Computed values

Calculations on monoclinic Fe₂LaBaON₃ (C2/m) with DFT (r2SCAN) yield a density of 6.16 g/cm³ and a cohesive energy of 5.18 eV/atom.
With r2SCAN+rVV10, we obtain for rhombohedral Ni₃Ca₂O₈ (R3̄m) a volume of 11.1 Å³ per atom.
Calculations on monoclinic Sn₂MnF₆ (P2₁/c) with DFT (PBEsol) yield a net moment of 0.00 μB per atom.
Calculations on orthorhombic Pd₃Na₂Se₄ (Immm) with hybrid DFT (HSE06) yield a theoretical least direct gap of 1.58 eV.
Calculations on tetragonal Mn₂SrO₄ (I4₁/a) with r2SCAN+U+rVV10 yield an energy of formation of -2.40 eV per atom.
With DFT (r2SCAN), we obtain for rhombohedral Sn₃PtLi₄ (R3̄m) a density of 6.71 g/cm³, a cohesive energy of 3.13 eV/atom and a states at Fermi level of 0.40 per eV per atom.
Calculations on Ca2AlAsS2 (R3m) with hybrid DFT (HSE06) yield a theoretical least direct gap of 2.66 eV.
Calculations on orthorhombic CrMnSe₂Br (Pnma) with r2SCAN+rVV10 (remark: the magnetic order is undecided) yield a net moment of 1.60 μB per atom.
Calculations on rhombohedral MnNa₂S₆ (R3̄) with DFT (r2SCAN) yield a net moment of 0.00 μB per atom.
Calculations on tetragonal Al₃LiNa₂P₄ (P4̄m2) with hybrid DFT (HSE06) yield an energy of formation of -0.55 eV per atom.
Calculations on monoclinic CuNi₅B₄ (C2/m) with DFT (PBE) yield a shear modulus of 91 GPa and a Young's modulus of 240 GPa.
With r2SCAN+U, we obtain for CsRbNi2F6 (Fm-3m) a theoretical least direct gap of 4.97 eV.
With hybrid DFT (HSE06), we obtain for orthorhombic Pb₄GaCs₃ (Cmc2₁) a theoretical band gap of 1.10 eV.
With DFT (r2SCAN), we obtain for K4LiTlO4 (I222) a mass that the first step gives off as O2 of 1.9 %.
With a test of r2SCAN+U's magnetic order (no splitting calculated), we obtain for monoclinic V₂O₃ a mean altermagnetic splitting in HSE06 of 0.000 eV.
Calculations on trigonal Au₃MgGd₂ (P3̄m1) with DFT (PBE) yield an energy of formation of -0.78 eV per atom.